{"compound": "In₂NiPt₃La₂", "space_group": "P3m1, no. 156", "system": "neutral In-on-Ni antisite, 32-atom cell, from the pure elements", "method": "r2SCAN", "remark": "doubtful", "ΔEf [eV]": -0.22}
{"compound": "ErCsS₂(112̄0)", "space_group": "R3̄m, no. 166", "system": "4.0 Å film", "method": "TASK", "maximum site-projected spin moment [μB]": 2.882}